DFT results

We ran PBEsol on a neutral Mn-on-Rh antisite (Mn_{Rh}) (8-fold site) in Ga2CuRh2MnTi2 (#115) (32 atoms per supercell, pure elements as reference) and found that its formation energy E_f is 1.08 eV.